{"compound": "the gas-phase ion-pair formation e⁻ + AsHEt → AsH⁻ + C2H5⁺ + e⁻", "method": "ωB97M-V//ωB97X-D3(BJ)", "remark": "not checked against measurements", "thermodynamic energy threshold E_thr at 0 K [eV]": 9.34}
{"compound": "dissociative electron attachment to gas-phase Co(CO)4 producing Co(CO)3⁻ and CO", "method": "r2SCAN-D4//ωB97X-D3(BJ)", "remark": "not checked against measurements; the double hybrid and the other functionals disagree", "thermodynamic energy threshold E_thr at 0 K [eV]": -0.56}
{"compound": "dissociative electron attachment to gas-phase SiH(CF3) yielding H⁻ and Si(CF3)", "method": "B2GP-PLYP-D3(BJ)//ωB97X-D3(BJ)", "remark": "not checked against measurements", "thermodynamic energy threshold E_thr at 0 K [eV]": 2.66}
{"compound": "the gas-phase dissociative ionization e⁻ + AlH(NHtBu) → Al(NHtBu)⁺ + H + 2 e⁻", "method": "PBE0-D3(BJ)//ωB97X-D3(BJ)", "remark": "not checked against measurements", "thermodynamic energy threshold E_thr at 0 K [eV]": 9.46}
{"compound": "gas-phase dissociative ionization e⁻ + Hf(NMe2)(OH) → Hf(NMe2)⁺ + OH + 2 e⁻", "method": "PBE0-D3(BJ)//ωB97X-D3(BJ)", "remark": "not checked against measurements", "thermodynamic energy threshold E_thr at 0 K [eV]": 11.38}
{"compound": "electron-impact cracking of CHF=CH gas to H⁺ + C2HF + 2e⁻", "system": "parent molecule: 2-fluorovinyl radical", "method": "PBE0-D3(BJ)//ωB97X-D3(BJ)", "remark": "not checked against measurements", "thermodynamic energy threshold E_thr at 0 K [eV]": 15.81}
{"compound": "the gas-phase dissociative ionization e⁻ + InMe(SiH3) → In(SiH3)⁺ + CH3 + 2 e⁻", "method": "PBE0-D3(BJ)//ωB97X-D3(BJ)", "remark": "not checked against measurements", "thermodynamic energy threshold E_thr at 0 K [eV]": 8.36}
{"compound": "gas-phase dissociative electron attachment e⁻ + Nb(NtBu)Cl2 → Nb(NtBu)Cl⁻ + Cl", "method": "B2GP-PLYP-D3(BJ)//ωB97X-D3(BJ)", "remark": "not checked against measurements; a ground state's spin is unsure", "thermodynamic energy threshold E_thr at 0 K [eV]": 3.73}
{"compound": "gas-phase dissociative electron attachment e⁻ + B(allyl)Me2 → BMe2⁻ + allyl", "method": "B2GP-PLYP-D3(BJ)//ωB97X-D3(BJ)", "remark": "not checked against measurements", "thermodynamic energy threshold E_thr at 0 K [eV]": 3.72}
{"compound": "gas-phase S⁺ formation via e⁻ + RhS → Rh + S⁺ + 2e⁻", "method": "CCSD(T)//ωB97X-D3(BJ)", "remark": "not checked against measurements; some of this molecule's thresholds have a large triples correction; a ground state's spin is unsure; an atom's spin-orbit lowering may be too small", "thermodynamic energy threshold E_thr at 0 K [eV]": 13.80}
{"compound": "gas-phase dissociative ionization e⁻ + nOctSH → CH3CH2CH2CH2CH2CH2CH2CH2S⁺ (rearranged) + H + 2 e⁻", "system": "parent molecule: 1-octanethiol", "method": "B2GP-PLYP-D3(BJ)//ωB97X-D3(BJ)", "remark": "not checked against measurements", "thermodynamic energy threshold E_thr at 0 K [eV]": 10.07}
{"compound": "the gas-phase dissociative electron attachment e⁻ + C2HF → CF + CH⁻", "system": "parent molecule: fluoroacetylene", "method": "r2SCAN-D4//ωB97X-D3(BJ)", "remark": "not checked against measurements", "thermodynamic energy threshold E_thr at 0 K [eV]": 6.05}
{"compound": "the gas-phase dissociative electron attachment e⁻ + LaCl2(OMe) → LaCl2 + OCH3⁻", "method": "CCSD(T)//ωB97X-D3(BJ)", "remark": "not checked against measurements", "thermodynamic energy threshold E_thr at 0 K [eV]": 3.54}
{"compound": "gas-phase dissociative ionization e⁻ + HfCp2Br → HfCp2⁺ + Br + 2 e⁻", "method": "r2SCAN-D4//ωB97X-D3(BJ)", "remark": "not checked against measurements", "thermodynamic energy threshold E_thr at 0 K [eV]": 10.18}
{"compound": "the gas-phase dissociative electron attachment e⁻ + (SiH2O)3 → H5O3Si3⁻ (SMILES O1[SiH]O[SiH2]O[SiH2]1) + H", "system": "parent molecule: cyclotrisiloxane", "method": "PBE0-D3(BJ)//ωB97X-D3(BJ)", "remark": "not checked against measurements", "thermodynamic energy threshold E_thr at 0 K [eV]": 2.19}
{"compound": "reaction GeFI3(g) + e⁻ → GeFI2⁺(g) + I⁻(g) + e⁻", "method": "r2SCAN-D4//ωB97X-D3(BJ)", "remark": "not checked against measurements", "thermodynamic energy threshold E_thr at 0 K [eV]": 7.47}
{"compound": "dissociative electron attachment to gas-phase FeBr(CO)3 producing FeBr(CO)2⁻ and CO", "method": "r2SCAN-D4//ωB97X-D3(BJ)", "remark": "not checked against measurements; the double hybrid and the other functionals disagree; a ground state's spin is unsure", "thermodynamic energy threshold E_thr at 0 K [eV]": -1.24}
{"compound": "gas-phase dissociative ionization e⁻ + CoCp2 → CoCp + Cp⁺ + 2 e⁻", "method": "PBE0-D3(BJ)//ωB97X-D3(BJ)", "remark": "not checked against measurements; a ground state's spin is unsure", "thermodynamic energy threshold E_thr at 0 K [eV]": 11.76}
{"compound": "dissociative electron attachment to gas-phase C4H2 producing CHCC⁻ and CH", "system": "parent molecule: butadiyne", "method": "CCSD(T)//ωB97X-D3(BJ)", "remark": "not checked against measurements; a ground state's spin is unsure", "thermodynamic energy threshold E_thr at 0 K [eV]": 6.88}
{"compound": "dissociative ionization of gaseous NH2I into NH2 + I⁺ + 2 e⁻ by electron impact", "method": "CCSD(T)//ωB97X-D3(BJ)", "remark": "not checked against measurements", "thermodynamic energy threshold E_thr at 0 K [eV]": 12.05}
{"compound": "the gas-phase dissociative ionization e⁻ + FeI2(CO)3 → FeI2(CO)2 + CO⁺ + 2 e⁻", "method": "B2GP-PLYP-D3(BJ)//ωB97X-D3(BJ)", "remark": "not checked against measurements; a ground state's spin is unsure", "thermodynamic energy threshold E_thr at 0 K [eV]": 14.45}
{"compound": "gas-phase dissociative electron attachment e⁻ + MoO(acac)2 → Mo(acac)2⁻ (rearranged) + O", "system": "acac: acetylacetonato", "method": "B2GP-PLYP-D3(BJ)//ωB97X-D3(BJ)", "remark": "not checked against measurements; a ground state's spin is unsure", "thermodynamic energy threshold E_thr at 0 K [eV]": 5.65}
{"compound": "reaction BBr2(SH)(g) + e⁻ → BBr(SH)⁺(g) + Br⁻(g) + e⁻", "method": "ωB97M-V//ωB97X-D3(BJ)", "remark": "not checked against measurements", "thermodynamic energy threshold E_thr at 0 K [eV]": 7.99}
{"compound": "Cl-atom loss on electron ionization of gaseous ScCl3 (products: ScCl2⁺ + Cl + 2 e⁻)", "method": "PBE0-D3(BJ)//ωB97X-D3(BJ)", "remark": "not checked against measurements", "thermodynamic energy threshold E_thr at 0 K [eV]": 12.21}
{"compound": "gas-phase dissociative ionization e⁻ + SnCl(NMe2) → Sn(NMe2)⁺ + Cl + 2 e⁻", "method": "ωB97M-V//ωB97X-D3(BJ)", "remark": "not checked against measurements", "thermodynamic energy threshold E_thr at 0 K [eV]": 10.46}
{"compound": "gas-phase dissociative ionization e⁻ + GaMe2(NEt2) → GaMe(NEt2) + CH3⁺ + 2 e⁻", "method": "r2SCAN-D4//ωB97X-D3(BJ)", "remark": "not checked against measurements", "thermodynamic energy threshold E_thr at 0 K [eV]": 13.16}
{"compound": "gas-phase ion-pair formation e⁻ + SiH3(OPh) → SiH2(OPh)⁺ + H⁻ + e⁻", "method": "CCSD(T)//ωB97X-D3(BJ)", "remark": "not checked against measurements", "thermodynamic energy threshold E_thr at 0 K [eV]": 10.25}
{"compound": "reaction PO2Cl(g) + e⁻ → PO2⁺(g) + Cl⁻(g) + e⁻", "method": "ωB97M-V//ωB97X-D3(BJ)", "remark": "not checked against measurements", "thermodynamic energy threshold E_thr at 0 K [eV]": 10.71}
{"compound": "the gas-phase dissociative ionization e⁻ + CoCl(CO)3 → Co(CO)3 + Cl⁺ + 2 e⁻", "method": "ωB97M-V//ωB97X-D3(BJ)", "remark": "not checked against measurements; a ground state's spin is unsure", "thermodynamic energy threshold E_thr at 0 K [eV]": 16.62}
{"compound": "gas-phase dissociative electron attachment e⁻ + GeMe(OH) → GeMe⁻ + OH", "method": "r2SCAN-D4//ωB97X-D3(BJ)", "remark": "not checked against measurements", "thermodynamic energy threshold E_thr at 0 K [eV]": 3.36}
{"compound": "gas-phase dissociative electron attachment e⁻ + AlMe3(CO) → AlMe2(CO) + CH3⁻", "method": "CCSD(T)//ωB97X-D3(BJ)", "remark": "not checked against measurements", "thermodynamic energy threshold E_thr at 0 K [eV]": 3.10}
{"compound": "dissociative electron attachment to gas-phase PH2(SiH3) producing PH2⁻ and SiH3", "method": "B2GP-PLYP-D3(BJ)//ωB97X-D3(BJ)", "remark": "not checked against measurements", "thermodynamic energy threshold E_thr at 0 K [eV]": 1.85}